Calculated properties

Calculations on the (010) surface plane of Ir5Mn (space group No. 65) (17.0 Å thick film) with DFT-PBEsol yield a surface energy γ of 3.16 J/m2.
Calculations on Hf4Ni2PdPtSi4 (space group No. 6) with MACE-MPA-0 (machine-learned potential) yield a GH of 60.52 GPa, a Young's modulus (Voigt–Reuss–Hill average) of 161.2 GPa, a frequency of the highest optical mode at Γ in the computed cell of 312.3 cm-1, a ΔE_mix vs. R3m Hf2PtNiSi2 and R3m Hf2PdNiSi2 of 1.162 meV atom⁻¹, a Poisson's ratio (Hill) of 0.332 and a longitudinal wave velocity of the polycrystalline aggregate of 4.923 km/s.
With HISS, we obtain for CaMg2S3 (space group No. 71) a calculated VBM–CBM gap of 4.64 eV.
With HISS, we obtain for the point defect Cd_Mg in half-Heusler MgNiSb (space group No. 216) (12.5% Cd doping) a N(E) within ~0.4 eV of EF of 0.338 states/eV per atom.